Computed values

DFT-PBE run on KNO3 (space group R3m), +3% uniaxial strain along [1-100] finished: computed direct band gap = 2.980 eV